Calculated properties

compound	system	method	remark	result
a free-standing (110) film of 6 cation layers cut from tetragonal (P42/nmc) ZrO2	indexed on a 3.6 × 3.6 × 5.2 Å cell, with 3 H2O taken up on each face per 26 Å² cell	r2SCAN+rVV10	not checked against measurements	excess energy over the bulk monoclinic (P21/c) polymorph and free H2O molecules at 0 K -106.0 meV per cation; energy of the uncleaved crystal above the bulk monoclinic phase (space group P21/c) 60.9 meV per cation
free-standing Hf0.5Zr0.5O2 slab (parent phase: monoclinic P21/c, orientation: (100), cation layers: 6)	layered Hf/Zr ordering, 4 adsorbed H2O per face, 27 Å² surface cell	HSE06 on r2SCAN+rVV10 geometries	not checked against measurements	excess energy over the bulk monoclinic (P21/c) polymorph and free H2O molecules at 0 K -176.0 meV per cation
T-phase (P42/nmc) HfO2 (110) film with 6 layers of metal ions and vacuum on both sides	hkl in the 3.6 × 3.6 × 5.2 Å cell setting, 1 H2O/26 Å² adsorbed on each face	HSE06 on r2SCAN+rVV10 geometries	not checked against measurements; it may have no barrier to the lower form; only metastable	excess energy over the bulk monoclinic (P21/c) polymorph and free H2O molecules at 0 K 361.1 meV per cation